DFT results

DFT (PBEsol) predicts that a sheet of Se1 Ta1 Te1 (at the lattice parameters of MoTeSe) has a work function of 4.93 eV.